DFT results

Compound	Case	Functional	Remark	Core-level Zn 2p binding-energy shift (relative to its element's mean in the defect-free film) [eV]
amorphous multicomponent oxide with In, Ga and Zn cations in a mole ratio of 2:1:1	Zn atom (neighbours O at 1.90, 1.97 and 2.02 Å; H at 1.64 Å; nearest metal Zn at 2.72 Å; 1.64 Å from the defect) at an O vacancy with one H 2.3 Å away (charge -1; as H on metal; the missing O was bonded to 1 In, 1 Ga and 1 Zn; the metals nearest to the vacant site are Ga at 1.6 Å, In at 1.8 Å, Zn at 2.6 Å, Zn at 2.9 Å and Ga at 3.4 Å)	LAK ΔSCF on r²SCAN geometries	not checked against measurements; a learned potential made the glass; metals trap two of the electrons, and in HSE06 such forms are almost never as stable as charge +1; without the cell's charged background, about 0.2 eV higher per unit of positive charge	-0.53
amorphous multicomponent oxide with In, Ga and Zn cations in a mole ratio of 1:1:2	Zn atom (neighbours O at 1.90, 1.95 and 2.08 Å; H at 1.61 Å; nearest metal In at 3.21 Å; 1.61 Å from the defect) at interstitial H (charge -1; as H on metal; nearest metals Zn at 1.6 Å, Ga at 1.8 Å, Zn at 2.9 Å, Ga at 3.0 Å and Ga at 3.3 Å)	HSE06 ΔSCF on r²SCAN geometries	not checked against measurements; a learned potential made the glass; usually not the lowest form at this charge; includes a lasting rearrangement of the glass; without the cell's charged background, about 0.2 eV higher per unit of positive charge	-0.59